DFT results

Si, C interstitial paired with Ga on a lattice site, charge 0, spin 1/2, about C2v symmetry, nucleus: Si with 4 Si at 2.36 to 2.37 Å, 4.95 Å from the atom with the most spin, mean of 4 alike by DD-PBE0 on HSE06 geometries (remark: the isotropic part lacks core polarization) -> isotropic hyperfine constant a(²⁹Si) -5.95 MHz, axial spin-dipolar term b of the ²⁹Si A-tensor (A∥ = a_iso + 2b) -0.25 MHz